Calculated properties

Compound	System	Functional	Remark	Reverse activation energy relative to the adsorbed products [eV]	Overall energy barrier (largest increase from any state to a subsequent one, including desorption) [eV]
pristine (001) facet of monoclinic-phase ZrO₂	etch step *Zr + *OH + HBr(g) → *Zr-Br + H2O(g) (HBr turning OH into H2O; once the site has reacted with 1 HBr), cell area 1.07 nm²	rev-vdW-DF2//r2SCAN+rVV10	not checked against measurements; a lower path may exist; other bonds change too; the barrier may be largely the molecule's release from another site; the path doesn't form the gaseous product; the surface is metastable, as it has a lower form	1.54	1.17